Within a mean-field microkinetic model on rev-vdW-DF2 (worse than guessing on published processes), two-step (AB) thermal ALD of Co on single-crystal Co(0001), A = CoCl₂, B = B₂H₆ (doses: 10 Pa for 2 s then 100 Pa for 10 s, with 5 s purges) (remark: this model missed its lab check; growth may be false or begin too cold, as the functionals may put it too far downhill; saturation is unsure, as dense layers rebuild the surface; unlimited, CVD-like growth from an endless supply of gas; growth may be false, as a reactant would probably just condense; growth counts as unlimited only by its amount, and may be saturated) is found to have a net Co growth per cycle (100 °C) of 36 atoms/nm² and a net Co growth per cycle (200 °C) of 37 atoms/nm².
the thermal ALD cycle Co(CH₂CHCH₂)(CO)₃ → purge → SiH₃Cl → purge for CoSi₂ on the Co/Si-terminated (110) surface of CoSi₂ (doses: 10 Pa for 2 s then 100 Pa for 10 s, with 5 s purges) was studied in a mean-field microkinetic model on r²SCAN+rVV10//rev-vdW-DF2 (worse than guessing on published processes) (remark: this model missed its lab check; the model has no sink for the precursor's carbon, so any that stays limits growth; saturation is unsure, as dense layers rebuild the surface; no growth of CoSi2, with solid SiC favoured; that may be false, as this functional puts deposition too far uphill), where its net Co growth per cycle (300 °C) equals 0.00 atoms/nm², its net Si growth per cycle (300 °C) equals 0.00 atoms/nm², its net Co growth per cycle (400 °C) equals 0.00 atoms/nm² and its net Si growth per cycle (400 °C) equals 0.00 atoms/nm².
Within a mean-field microkinetic model on rev-vdW-DF2 (worse than guessing on published processes), thermal ALD of CoSi on Co/Si-terminated CoSi(100) from Co(CO)3(NO), then Si3H8 (doses: 10 Pa for 2 s then 100 Pa for 10 s, with 5 s purges) (remark: this model missed its lab check; growth from the precursor alone may be false; the model has no sink for the precursor's carbon, so any that stays limits growth; saturation is unsure, as dense layers rebuild the surface; no growth of CoSi, with solid SiO2 favoured; that may be false, as this functional puts deposition too far uphill; the precursor alone deposits more if its residues can form a compound; not yet steady) is found to have a net Co growth per cycle (200 °C) of 0.14 atoms/nm² and a net Si growth per cycle (200 °C) of 0.28 atoms/nm².